{"compound": "SnLa2MgO6", "space_group": "R-3", "method": "HSE06", "volume per atom [Å³ per atom]": 12.8}
{"compound": "Zn2Cu4SiGeSe4Te4", "space_group": "Amm2", "method": "MACE-MPA-0 (machine-learned potential)", "volume per atom [Å³ per atom]": 25.0}
{"compound": "MoTa7", "space_group": "P4/mmm", "system": "+2% biaxial strain in the (001) plane", "method": "EAM (force field)", "volume per atom [Å³ per atom]": 17.9}
{"compound": "Ca2Ti2SnO8", "space_group": "C2/m", "system": "-3% uniaxial strain along [001]", "method": "r2SCAN+D3(BJ)-ATM", "volume per atom [Å³ per atom]": 12.7}